Crystal & Case & Functional & Zr–Cl Wiberg bond index & Lowest Wiberg index between zirconium and an aqua ligand & Largest Wiberg index between zirconium and any aqua ligand \\
\hline
[ZrCl3(H2O)4]⁺ cation in water & pentagonal bipyramid, spin multiplicity 1 & ωB97M-V/SMD//B3LYP-D4 with no outer waters & 0.80 & 0.34 & 0.42 \\